With a collision-limit estimate on ωB97M(2)//PBE0-D3(BJ), we obtain for the gas-phase reaction [InMe2Br]2 → 2 InMe2Br (remark: not checked against measurements) a maximum possible log10 k∞ at 200 °C, k∞ in s⁻¹ of 5.1, a maximum possible log10 k∞ at 300 °C, k∞ in s⁻¹ of 7.6 and a maximum possible log10 k∞ at 400 °C, k∞ in s⁻¹ of 9.3.
Calculations on the gas-phase dissociative ionization e⁻ + Ge(dmamp)2 → Ge(dmamp) + dmamp⁺ (rearranged) + 2 e⁻ (dmamp: 1-dimethylamino-2-methyl-2-propoxo) with B2GP-PLYP-D3(BJ)//ωB97X-D3(BJ) (remark: not checked against measurements) yield a thermochemical reaction threshold ΔE(0 K) of 8.82 eV.
Calculations on Ga-doped 3C-SiC (F-43m) with 6.25% of the Si sites substituted (3.0×10²¹ cm⁻³) (neutral dopants on a regular lattice, r2SCAN cell of the dopant-free crystal, SOC off) with TASK on r²SCAN geometries (remark: not checked against measurements) yield an rms hole–impurity matrix element times supercell volume at momentum transfer 1.02 Å⁻¹, 0.17 eV from the band edge of 57 eV Å³.
With LAK on r²SCAN geometries, we obtain for an O atom (bonded to 2 In and 1 Zn at 1.96 to 2.22 Å) in amorphous mixed oxide of indium, gallium and zinc in the atomic proportions 3:1:1 (undefected host, quenched structure no. 4) (remark: such values missed their lab check; a learned potential made the glass) a ¹⁷O quadrupolar coupling constant C_Q of 4.61 MHz.
With r²SCAN ΔSCF on r²SCAN+rVV10 geometries, we obtain for a C atom (bonded to 3 H and Si; one of 3 alike) of intact adsorbed SiMe3Cl on bare Rh(111) (coverage 1.01 per nm²) (remark: not checked against measurements; at best metastable, as a reacted form is lower; the hole is probably overscreened in this small cell) a BE(C 1s) + Φ(adsorbate-free surface) − BE(C 1s, C bonded to 3 H and Si in SiMe3Cl gas) of -0.93 eV and a final-state (screening) part of the C 1s shift (relative to C bonded to 3 H and Si in gaseous SiMe3Cl, after adding the adsorbate-free surface's work function) of -2.04 eV.
With r²SCAN-D4//ωB97X-D3(BJ), we obtain for the gas-phase dissociation SH → S + H (remark: not checked against measurements) a BDE at 0 K of 3.68 eV.
Calculations on B on Hf's site in HfZrO4 [P21] (an ordered alloy) with hybrid DFT (HSE06) (remark: a charge may not be stable; the carriers may be the host's own; the host's gap may be too narrow; not checked against measurements) yield a (+3/+2) thermodynamic transition level above the valence band edge of 0.83 eV and a (+3/+2) thermodynamic transition level below the conduction band edge of 4.91 eV.
Calculations on the gas-phase reaction RhCp(C2Me2)(CO) → RhCp(C2Me2) + CO (C2Me2: 2-butyne) with a collision-limit estimate on r²SCAN-D4//PBE0-D3(BJ) (remark: not checked against measurements) yield a maximum possible log10 k∞ at 200 °C, k∞ in s⁻¹ of 1.5, a maximum possible log10 k∞ at 300 °C, k∞ in s⁻¹ of 4.3 and a maximum possible log10 k∞ at 400 °C, k∞ in s⁻¹ of 6.2.
Calculations on antipolar orthorhombic (Pbca) ZrO2 with Sr on 6.25% of the cation sites and compensating vacancies on 3.12% of the O sites (stress-free, one quasi-random Zr30Sr2O62 cell) with HSE06 on r²SCAN+rVV10 geometries (remark: not checked against measurements) yield an E_HOMO − E_HOMO(polar Pca2_1 phase), anion-aligned of -0.03 eV and a CBM relative to the polar Pca21 phase's CBM, anion-aligned of 0.20 eV.
Calculations on boron replacing yttrium in YAG (Y3Al5O12) with DD-RSH-CAM (remark: the carriers may be the host's own; a charge may not be stable) yield a minimum stable charge q_min of -2 e.
With optB88-vdW//rev-vdW-DF2, we obtain for fluorite-type PtAl2 (remark: not checked against measurements) a harmonic-level free energy change on formation from the elements at 200 °C of -0.941 eV atom⁻¹, a harmonic-level free energy change on formation from the elements at 300 °C of -0.937 eV atom⁻¹ and a harmonic-level free energy change on formation from the elements at 400 °C of -0.933 eV atom⁻¹.
With rev-vdW-DF2, we obtain for α-Al2O3 [R-3c] a shortest Al-Al interatomic distance of 2.672 Å, a minimum Al-O distance of 1.866 Å and a shortest O-O interatomic distance of 2.541 Å.
With r²SCAN ΔSCF on r²SCAN+rVV10 geometries, we obtain for a C atom (bonded to H, 2 C and Ru; one of 5 alike) of intact adsorbed RuCp2 on clean W(110) surface (adsorbed at an areal density of 0.88/nm²) (remark: not checked against measurements; partly dissociated, with a bond stretched by over 18%) a C 1s CLS (reference: C bonded to H, 2 C and Ru in RuCp2 gas, adsorbate-free surface WF added) of -0.69 eV, an initial-state part of the C 1s shift (relative to C bonded to H, 2 C and Ru in gaseous RuCp2, after adding the adsorbate-free surface's work function) of 1.84 eV and a final-state (screening) part of the C 1s shift (relative to C bonded to H, 2 C and Ru in gaseous RuCp2, after adding the adsorbate-free surface's work function) of -2.53 eV.
Calculations on oxygen interstitial (O_i) in amorphous InGaZnO4 (at a site where it rests at charge 0 as a peroxide ion, with O bonded to Ga at 1.99 Å, Zn at 2.06 Å, In at 2.30 Å, and O bonded to Zn at 1.99 Å, Zn at 2.20 Å, Fermi level at the conduction band minimum, against ½O2) with hybrid DFT (HSE06) (remark: a learned potential made the glass; not checked against measurements, and a related check on crystals missed; one site in one model) yield a ΔE_f (charge 0) of 1.11 eV and a ΔE_f (charge -2) of -1.51 eV.
Calculations on one impact of a neutral 25 eV Ar atom on rearranged form of amorphous SiO2 with F (incident along the normal, aimed at a point 0.1 Å from the middle of the widest gap between the top atoms, on a line that passes 1.84 Å from F 0.5 Å below the top and 1.56 Å from O 1.2 Å below the top, slab at 0 K, at the moment of the greatest force on the projectile) with r²SCAN+rVV10 on r²SCAN geometries (remark: not checked against measurements; one trajectory, not a mean; a learned potential made the glass) yield a P.E. w.r.t. the resting slab and a non-interacting projectile of 12.40 eV.
Calculations on the gas-phase dissociation ZrCl2⁺ → ZrCl + Cl⁺ with ωB97M-V//ωB97X-D3(BJ) (remark: not checked against measurements; a ground state's spin is unsure) yield a 0 K dissociation energy of 11.14 eV.